Ta4Ge3P [C2, #5] by PBEsol -> aggregate shear-wave velocity VS 2.362 km/s, Debye temperature from elastic constants 307.4 K
La5ScIn2N2 [I4/mmm, #139] by HISS -> aggregate shear-wave velocity VS 2.813 km/s, Debye temperature from elastic constants 315.2 K
B2Al2NAsP2 [C2] by PBEsol -> aggregate shear-wave velocity VS 4.859 km/s, Debye temperature from elastic constants 673.0 K
Zr2Cu3Ga [R-3m, #166] by PBEsol -> aggregate shear-wave velocity VS 2.792 km/s, Debye temperature from elastic constants 375.7 K
ordered Mg0.8Hg0.2O [C2/m, #12] by PBEsol -> aggregate shear-wave velocity VS 3.467 km/s, Debye temperature from elastic constants 527.0 K
Ga2TaNbO8 [Cm] by SevenNet-l3i5+D3(BJ) (machine-learned potential) -> aggregate shear-wave velocity VS 3.132 km/s, Debye temperature from elastic constants 448.5 K
Na2AcYSe4 [P2/m] by PBEsol -> aggregate shear-wave velocity VS 2.077 km/s, Debye temperature from elastic constants 227.8 K
Na2ZnSnSe3S [Cm, #8] by PET-OMat-S (machine-learned potential) -> aggregate shear-wave velocity VS 1.395 km/s, Debye temperature from elastic constants 153.7 K
ordered Ta0.25Nb0.75As0.5P0.5 [Cm, #8] by PBEsol -> aggregate shear-wave velocity VS 3.509 km/s, Debye temperature from elastic constants 458.4 K
NiAu2Cu [Pmmm] by HSE06 -> aggregate shear-wave velocity VS 1.724 km/s, Debye temperature from elastic constants 238.1 K
MgCuInTe2S [Cm] by MACE-MPA-0 (machine-learned potential) -> aggregate shear-wave velocity VS 1.941 km/s, Debye temperature from elastic constants 211.2 K
HfPbGe2O8 [P2/m] by PBEsol -> aggregate shear-wave velocity VS 3.329 km/s, Debye temperature from elastic constants 493.2 K
LaY2Cu3O6 [C2/m, #12] by MACE-MPA-0+D3(BJ) (machine-learned potential) -> aggregate shear-wave velocity VS 2.608 km/s, Debye temperature from elastic constants 344.6 K
ordered Ba5Sb0.5P3.5 [C2, #5] by PET-OMAD-S (machine-learned potential) -> aggregate shear-wave velocity VS 1.738 km/s, Debye temperature from elastic constants 181.2 K
ordered Ba0.75Sr0.25NiSi [I4mm, #107] by MACE-MPA-0 (machine-learned potential) -> aggregate shear-wave velocity VS 1.684 km/s, Debye temperature from elastic constants 187.4 K
Sn2Ge5C [Cmm2] by PET-MAD-S 1.6 (machine-learned potential) -> aggregate shear-wave velocity VS 2.626 km/s, Debye temperature from elastic constants 309.0 K
Al2NP [Pmm2, #25] by PBEsol -> aggregate shear-wave velocity VS 4.389 km/s, Debye temperature from elastic constants 596.9 K
SrLaLiSSe2 [Cmcm] by PBEsol -> aggregate shear-wave velocity VS 2.071 km/s, Debye temperature from elastic constants 235.8 K
ordered KAgCdSe0.5S1.5 [P1, #1] by PBEsol -> aggregate shear-wave velocity VS 1.343 km/s, Debye temperature from elastic constants 151.1 K
CaZn2PI3 [Pm, #6] by PBEsol -> aggregate shear-wave velocity VS 1.169 km/s, Debye temperature from elastic constants 122.1 K
Ti3V3Mo2WCo3 [Imm2, #44] by SevenNet-0 (machine-learned potential) -> aggregate shear-wave velocity VS 1.977 km/s, Debye temperature from elastic constants 277.7 K
Y3ZnHgIn [I4/mmm, #139] by PET-OMat-S (machine-learned potential) -> aggregate shear-wave velocity VS 1.869 km/s, Debye temperature from elastic constants 212.3 K
Ga2AlAsSeS2 [Cm] by PBE0-1/3 -> aggregate shear-wave velocity VS 2.700 km/s, Debye temperature from elastic constants 313.7 K
Cr2CSn [P63/mmc] by PBEsol -> aggregate shear-wave velocity VS 2.935 km/s, Debye temperature from elastic constants 421.6 K